Calculated properties

## SbAs$_{7}$S$_{12}$ (space group Pm, No. 6)
PBE+D3(BJ) results
energy relative to the composition-weighted average of Sb$_{2}$S$_{3}$ and As$_{2}$S$_{3}$ in their Pnma forms: 5.996 meV per atom